r2SCAN meta-GGA gives Sc8InS4 (I4/m) an electron–phonon coupling constant times mean square phonon energy (r2SCAN, including any spin–orbit correction) of 81 meV² and an α²F-weighted log-average phonon energy from r2SCAN, including any correction for SOC of 17.5 meV.